DFT results

## DyNiGe in Pnma
DFT (r2SCAN) results
relative increase in electrical resistivity with temperature at 300 K: 0.35 % per K
volume resistivity at 77 K: 7.7 uOhm cm
electrical resistivity ρ at 300 K of a 8 nm wire oriented along the most favourable of the three axes: 42 uOhm cm
current-weighted average electron MFP ⟨ℓ⟩ at 300 K: 4.4 nm
Drude momentum relaxation time at 300 K: 8.8 fs
carrier thermal conductivity at 300 K according to the Wiedemann–Franz law: 17 W/mK

## L10 IrNb
PBEsol+SOC results
relative increase in electrical resistivity with temperature at 300 K: 0.35 % per K
volume resistivity at 77 K: 3.1 uOhm cm
electrical resistivity ρ at 300 K of a 8 nm wire oriented along the most favourable of the three axes: 22 uOhm cm
current-weighted average electron MFP ⟨ℓ⟩ at 300 K: 4.5 nm
Drude momentum relaxation time at 300 K: 5.0 fs
carrier thermal conductivity at 300 K according to the Wiedemann–Franz law: 43 W/mK

## Ru4Sn6Y in #121
PBEsol+SOC results
relative increase in electrical resistivity with temperature at 300 K: 0.35 % per K
volume resistivity at 77 K: 43 uOhm cm
electrical resistivity ρ at 300 K of a 8 nm wire oriented along the most favourable of the three axes: 250 uOhm cm
current-weighted average electron MFP ⟨ℓ⟩ at 300 K: 1.8 nm
Drude momentum relaxation time at 300 K: 9.1 fs
carrier thermal conductivity at 300 K according to the Wiedemann–Franz law: 3.1 W/mK

## Ti4AuInN2 in P-6m2
DFT (r2SCAN) results
relative increase in electrical resistivity with temperature at 300 K: 0.41 % per K
volume resistivity at 77 K: 4.5 uOhm cm
electrical resistivity ρ at 300 K of a 8 nm wire oriented along the most favourable of the three axes: 43 uOhm cm
current-weighted average electron MFP ⟨ℓ⟩ at 300 K: 5.1 nm
Drude momentum relaxation time at 300 K: 12 fs
carrier thermal conductivity at 300 K according to the Wiedemann–Franz law: 19 W/mK

## BaGeNi in #62
DFT (r2SCAN) results
relative increase in electrical resistivity with temperature at 300 K: 0.35 % per K
volume resistivity at 77 K: 25 uOhm cm
electrical resistivity ρ at 300 K of a 8 nm wire oriented along the most favourable of the three axes: 100 uOhm cm
current-weighted average electron MFP ⟨ℓ⟩ at 300 K: 3.7 nm
Drude momentum relaxation time at 300 K: 11 fs
carrier thermal conductivity at 300 K according to the Wiedemann–Franz law: 5.7 W/mK

## ScIr3B in Pm-3m
DFT (r2SCAN) results
relative increase in electrical resistivity with temperature at 300 K: 0.35 % per K
volume resistivity at 77 K: 5.4 uOhm cm
electrical resistivity ρ at 300 K of a 8 nm wire oriented along the most favourable of the three axes: 47 uOhm cm
current-weighted average electron MFP ⟨ℓ⟩ at 300 K: 5.3 nm
Drude momentum relaxation time at 300 K: 11 fs
carrier thermal conductivity at 300 K according to the Wiedemann–Franz law: 26 W/mK

## Sc3As2Te in P63/mmc
PBEsol+SOC results
relative increase in electrical resistivity with temperature at 300 K: 0.38 % per K
volume resistivity at 77 K: 2.3 uOhm cm
electrical resistivity ρ at 300 K of a 8 nm wire oriented along the most favourable of the three axes: 28 uOhm cm
current-weighted average electron MFP ⟨ℓ⟩ at 300 K: 14 nm
Drude momentum relaxation time at 300 K: 27 fs
carrier thermal conductivity at 300 K according to the Wiedemann–Franz law: 36 W/mK

## AuCuSn in #139
DFT (r2SCAN) results
relative increase in electrical resistivity with temperature at 300 K: 0.34 % per K
volume resistivity at 77 K: 2.4 uOhm cm
electrical resistivity ρ at 300 K of a 8 nm wire oriented along the most favourable of the three axes: 21 uOhm cm
current-weighted average electron MFP ⟨ℓ⟩ at 300 K: 11 nm
Drude momentum relaxation time at 300 K: 8.4 fs
carrier thermal conductivity at 300 K according to the Wiedemann–Franz law: 68 W/mK

## ZrP2 in Pnma
DFT (r2SCAN) results
relative increase in electrical resistivity with temperature at 300 K: 0.40 % per K
volume resistivity at 77 K: 3.9 uOhm cm
electrical resistivity ρ at 300 K of a 8 nm wire oriented along the most favourable of the three axes: 65 uOhm cm
current-weighted average electron MFP ⟨ℓ⟩ at 300 K: 15 nm
Drude momentum relaxation time at 300 K: 24 fs
carrier thermal conductivity at 300 K according to the Wiedemann–Franz law: 18 W/mK

## B2Mo5P in #140
DFT (r2SCAN) results
relative increase in electrical resistivity with temperature at 300 K: 0.37 % per K
volume resistivity at 77 K: 7.1 uOhm cm
electrical resistivity ρ at 300 K of a 8 nm wire oriented along the most favourable of the three axes: 57 uOhm cm
current-weighted average electron MFP ⟨ℓ⟩ at 300 K: 2.1 nm
Drude momentum relaxation time at 300 K: 4.0 fs
carrier thermal conductivity at 300 K according to the Wiedemann–Franz law: 15 W/mK

## Heusler AlNi2Zr
DFT (r2SCAN) results
relative increase in electrical resistivity with temperature at 300 K: 0.35 % per K
volume resistivity at 77 K: 12 uOhm cm
electrical resistivity ρ at 300 K of a 8 nm wire oriented along the most favourable of the three axes: 64 uOhm cm
current-weighted average electron MFP ⟨ℓ⟩ at 300 K: 2.0 nm
Drude momentum relaxation time at 300 K: 4.1 fs
carrier thermal conductivity at 300 K according to the Wiedemann–Franz law: 13 W/mK

## AlC2Mo2Ti in #194
DFT (r2SCAN) results
relative increase in electrical resistivity with temperature at 300 K: 0.41 % per K
volume resistivity at 77 K: 5.6 uOhm cm
electrical resistivity ρ at 300 K of a 8 nm wire oriented along the most favourable of the three axes: 56 uOhm cm
current-weighted average electron MFP ⟨ℓ⟩ at 300 K: 3.2 nm
Drude momentum relaxation time at 300 K: 8.2 fs
carrier thermal conductivity at 300 K according to the Wiedemann–Franz law: 14 W/mK

## In2Ir in #70
PBEsol+SOC results
relative increase in electrical resistivity with temperature at 300 K: 0.34 % per K
volume resistivity at 77 K: 11 uOhm cm
electrical resistivity ρ at 300 K of a 8 nm wire oriented along the most favourable of the three axes: 53 uOhm cm
current-weighted average electron MFP ⟨ℓ⟩ at 300 K: 3.3 nm
Drude momentum relaxation time at 300 K: 6.5 fs
carrier thermal conductivity at 300 K according to the Wiedemann–Franz law: 14 W/mK

## TmCu2Ge2 in I4/mmm
DFT (r2SCAN) results
relative increase in electrical resistivity with temperature at 300 K: 0.35 % per K
volume resistivity at 77 K: 2.4 uOhm cm
electrical resistivity ρ at 300 K of a 8 nm wire oriented along the most favourable of the three axes: 36 uOhm cm
current-weighted average electron MFP ⟨ℓ⟩ at 300 K: 16 nm
Drude momentum relaxation time at 300 K: 17 fs
carrier thermal conductivity at 300 K according to the Wiedemann–Franz law: 55 W/mK

## RhV3 in #223
DFT (r2SCAN) results
relative increase in electrical resistivity with temperature at 300 K: 0.39 % per K
volume resistivity at 77 K: 2.1 uOhm cm
electrical resistivity ρ at 300 K of a 8 nm wire oriented along the most favourable of the three axes: 37 uOhm cm
current-weighted average electron MFP ⟨ℓ⟩ at 300 K: 6.3 nm
Drude momentum relaxation time at 300 K: 15 fs
carrier thermal conductivity at 300 K according to the Wiedemann–Franz law: 32 W/mK

## AuHfNi in #107
PBEsol+SOC results
relative increase in electrical resistivity with temperature at 300 K: 0.35 % per K
volume resistivity at 77 K: 2.6 uOhm cm
electrical resistivity ρ at 300 K of a 8 nm wire oriented along the most favourable of the three axes: 25 uOhm cm
current-weighted average electron MFP ⟨ℓ⟩ at 300 K: 11 nm
Drude momentum relaxation time at 300 K: 18 fs
carrier thermal conductivity at 300 K according to the Wiedemann–Franz law: 51 W/mK

## La6Sn3O2 in I4/mmm
DFT (r2SCAN) results
relative increase in electrical resistivity with temperature at 300 K: 0.36 % per K
volume resistivity at 77 K: 16 uOhm cm
electrical resistivity ρ at 300 K of a 8 nm wire oriented along the most favourable of the three axes: 82 uOhm cm
current-weighted average electron MFP ⟨ℓ⟩ at 300 K: 4.8 nm
Drude momentum relaxation time at 300 K: 12 fs
carrier thermal conductivity at 300 K according to the Wiedemann–Franz law: 8.6 W/mK

## ThPd2Ge2 in I4/mmm
PBEsol+SOC results
relative increase in electrical resistivity with temperature at 300 K: 0.35 % per K
volume resistivity at 77 K: 4.7 uOhm cm
electrical resistivity ρ at 300 K of a 8 nm wire oriented along the most favourable of the three axes: 23 uOhm cm
current-weighted average electron MFP ⟨ℓ⟩ at 300 K: 6.3 nm
Drude momentum relaxation time at 300 K: 9.0 fs
carrier thermal conductivity at 300 K according to the Wiedemann–Franz law: 32 W/mK

## SrZnBi2 in I4/mmm
PBEsol+SOC results
relative increase in electrical resistivity with temperature at 300 K: 0.34 % per K
volume resistivity at 77 K: 31 uOhm cm
electrical resistivity ρ at 300 K of a 8 nm wire oriented along the most favourable of the three axes: 160 uOhm cm
current-weighted average electron MFP ⟨ℓ⟩ at 300 K: 4.9 nm
Drude momentum relaxation time at 300 K: 12 fs
carrier thermal conductivity at 300 K according to the Wiedemann–Franz law: 5.5 W/mK

## CaRh2Ge2 in I4/mmm
DFT (r2SCAN) results
relative increase in electrical resistivity with temperature at 300 K: 0.36 % per K
volume resistivity at 77 K: 2.0 uOhm cm
electrical resistivity ρ at 300 K of a 8 nm wire oriented along the most favourable of the three axes: 23 uOhm cm
current-weighted average electron MFP ⟨ℓ⟩ at 300 K: 15 nm
Drude momentum relaxation time at 300 K: 20 fs
carrier thermal conductivity at 300 K according to the Wiedemann–Franz law: 56 W/mK

## B2ErIr3 in #191
DFT (r2SCAN) results
relative increase in electrical resistivity with temperature at 300 K: 0.35 % per K
volume resistivity at 77 K: 11 uOhm cm
electrical resistivity ρ at 300 K of a 8 nm wire oriented along the most favourable of the three axes: 36 uOhm cm
current-weighted average electron MFP ⟨ℓ⟩ at 300 K: 4.1 nm
Drude momentum relaxation time at 300 K: 4.8 fs
carrier thermal conductivity at 300 K according to the Wiedemann–Franz law: 14 W/mK

## Ni3Sn-type InTi3
DFT (r2SCAN) results
relative increase in electrical resistivity with temperature at 300 K: 0.37 % per K
volume resistivity at 77 K: 9.5 uOhm cm
electrical resistivity ρ at 300 K of a 8 nm wire oriented along the most favourable of the three axes: 58 uOhm cm
current-weighted average electron MFP ⟨ℓ⟩ at 300 K: 4.1 nm
Drude momentum relaxation time at 300 K: 14 fs
carrier thermal conductivity at 300 K according to the Wiedemann–Franz law: 10 W/mK

## Y3MgRh3Zn2 in Amm2
DFT (r2SCAN) results
relative increase in electrical resistivity with temperature at 300 K: 0.35 % per K
volume resistivity at 77 K: 6.9 uOhm cm
electrical resistivity ρ at 300 K of a 8 nm wire oriented along the most favourable of the three axes: 44 uOhm cm
current-weighted average electron MFP ⟨ℓ⟩ at 300 K: 5.8 nm
Drude momentum relaxation time at 300 K: 10 fs
carrier thermal conductivity at 300 K according to the Wiedemann–Franz law: 21 W/mK

## hexagonal vanadium diboride
DFT (r2SCAN) results
relative increase in electrical resistivity with temperature at 300 K: 0.49 % per K
volume resistivity at 77 K: 0.31 uOhm cm
electrical resistivity ρ at 300 K of a 8 nm wire oriented along the most favourable of the three axes: 14 uOhm cm
current-weighted average electron MFP ⟨ℓ⟩ at 300 K: 9.6 nm
Drude momentum relaxation time at 300 K: 16 fs
carrier thermal conductivity at 300 K according to the Wiedemann–Franz law: 91 W/mK

## InPd5Se in #123
DFT (r2SCAN) results
relative increase in electrical resistivity with temperature at 300 K: 0.35 % per K
volume resistivity at 77 K: 5.9 uOhm cm
electrical resistivity ρ at 300 K of a 8 nm wire oriented along the most favourable of the three axes: 42 uOhm cm
current-weighted average electron MFP ⟨ℓ⟩ at 300 K: 7.5 nm
Drude momentum relaxation time at 300 K: 13 fs
carrier thermal conductivity at 300 K according to the Wiedemann–Franz law: 23 W/mK

## La2O3Y in #164
DFT (r2SCAN) results
relative increase in electrical resistivity with temperature at 300 K: 0.37 % per K
volume resistivity at 77 K: 7.5 uOhm cm
electrical resistivity ρ at 300 K of a 8 nm wire oriented along the most favourable of the three axes: 63 uOhm cm
current-weighted average electron MFP ⟨ℓ⟩ at 300 K: 2.8 nm
Drude momentum relaxation time at 300 K: 4.5 fs
carrier thermal conductivity at 300 K according to the Wiedemann–Franz law: 15 W/mK

## niobium tin carbide MAX phase in #194
DFT (r2SCAN) results
relative increase in electrical resistivity with temperature at 300 K: 0.40 % per K
volume resistivity at 77 K: 2.3 uOhm cm
electrical resistivity ρ at 300 K of a 8 nm wire oriented along the most favourable of the three axes: 24 uOhm cm
current-weighted average electron MFP ⟨ℓ⟩ at 300 K: 6.9 nm
Drude momentum relaxation time at 300 K: 9.2 fs
carrier thermal conductivity at 300 K according to the Wiedemann–Franz law: 42 W/mK

## SnTa3 in #223
DFT (r2SCAN) results
relative increase in electrical resistivity with temperature at 300 K: 0.35 % per K
volume resistivity at 77 K: 31 uOhm cm
electrical resistivity ρ at 300 K of a 8 nm wire oriented along the most favourable of the three axes: 160 uOhm cm
current-weighted average electron MFP ⟨ℓ⟩ at 300 K: 0.85 nm
Drude momentum relaxation time at 300 K: 2.1 fs
carrier thermal conductivity at 300 K according to the Wiedemann–Franz law: 4.9 W/mK

## Hf3Se2 in #139
PBEsol+SOC results
relative increase in electrical resistivity with temperature at 300 K: 0.35 % per K
volume resistivity at 77 K: 6.1 uOhm cm
electrical resistivity ρ at 300 K of a 8 nm wire oriented along the most favourable of the three axes: 41 uOhm cm
current-weighted average electron MFP ⟨ℓ⟩ at 300 K: 7.9 nm
Drude momentum relaxation time at 300 K: 13 fs
carrier thermal conductivity at 300 K according to the Wiedemann–Franz law: 24 W/mK

## palladium diantimonide (PdSb2) in #205
PBEsol+SOC results
relative increase in electrical resistivity with temperature at 300 K: 0.35 % per K
volume resistivity at 77 K: 7.1 uOhm cm
electrical resistivity ρ at 300 K of a 8 nm wire oriented along the most favourable of the three axes: 78 uOhm cm
current-weighted average electron MFP ⟨ℓ⟩ at 300 K: 11 nm
Drude momentum relaxation time at 300 K: 17 fs
carrier thermal conductivity at 300 K according to the Wiedemann–Franz law: 20 W/mK

## WRu3 in P-6m2
PBEsol+SOC results
relative increase in electrical resistivity with temperature at 300 K: 0.37 % per K
volume resistivity at 77 K: 2.3 uOhm cm
electrical resistivity ρ at 300 K of a 8 nm wire oriented along the most favourable of the three axes: 22 uOhm cm
current-weighted average electron MFP ⟨ℓ⟩ at 300 K: 4.2 nm
Drude momentum relaxation time at 300 K: 6.1 fs
carrier thermal conductivity at 300 K according to the Wiedemann–Franz law: 42 W/mK

## ScAu2 in I4/mmm
DFT (r2SCAN) results
relative increase in electrical resistivity with temperature at 300 K: 0.35 % per K
volume resistivity at 77 K: 1.9 uOhm cm
electrical resistivity ρ at 300 K of a 8 nm wire oriented along the most favourable of the three axes: 24 uOhm cm
current-weighted average electron MFP ⟨ℓ⟩ at 300 K: 17 nm
Drude momentum relaxation time at 300 K: 23 fs
carrier thermal conductivity at 300 K according to the Wiedemann–Franz law: 73 W/mK